Computed values

- titanium disilicide (Fddd), Ar_i migration, ground state Ar on a Si site with the Si atom pushed out, axes a < b < c: RPBE on rescaled r2SCAN geometries (remark: not checked against measurements; the small cell strains the interstitial, raising its energy; the small cell strains the saddle, raising its energy; an unconverged hop may be higher; a lower path may have been missed; by separate channels that join only at a higher energy) energy barrier to diffusion parallel to the (010) plane uncorrected for zero-point vibrations 0.88 eV, energy barrier to diffusion parallel to the (010) plane with zero-point vibrational energy from r2SCAN 0.87 eV